First-principles data

- tetragonal RaAl2Se4 in I422: HSE06 hybrid DFT computed smallest direct gap 4.09 eV